At the DFT-LDA level, the (112̄0) trigonal ordered Sn₀.₂₅Si₀.₇₅C surface [P3m1] (slab thickness = 6.4 Å) shows an electron affinity χ of 4.69 eV.

According to DFT (PBEsol), Hf_V in tetragonal TaV₂ [I4₁/amd] (25% Hf doping, -1.5% biaxial strain in the (001) plane) (remark: doubtful: the average over energy may be far from the value at the Fermi level itself, and can even change the other way) has a D(E) averaged from about 0.4 eV below to about 0.4 eV above EF of 1.137 states/eV per atom.